Calculated properties

When Cd2TeSe in P4/mmm, tetragonal (m/n superlattice, m = 1, n = 1) is calculated with WC (remark: doubtful), the density of states within about 0.4 eV of the Fermi level is 0.299 states/eV per atom.